DFT results

Calculations on a (11-20)-oriented MgHgZnS<sub>3</sub> surface (space group P3m1) (d<sub>slab</sub> = 7.9 Å) with GGA-PBEsol yield an ionization energy of 6.05 eV.
Calculations on an In dopant on a Mo site (In<sub>Mo</sub>) in a sheet of ordered W<sub>0.5</sub>Mo<sub>0.5</sub>S<sub>2</sub> (in-plane strain ε<sub>xx</sub> = ε<sub>yy</sub> = +1%, 25% In) with GGA-PBE yield an ionization energy of 5.48 eV.